Simulation summary

formula  system  functional  d_min(C–Ir), adsorbate C to surface Ir [Å]  length of the C–H bond in the adsorbed state [Å]
CH3 adsorbed on Ir(111) precovered with 1.9 hfac per nm²  1.61 nm² cell, hfac: hexafluoroacetylacetonate  rev-vdW-DF2  2.12  1.10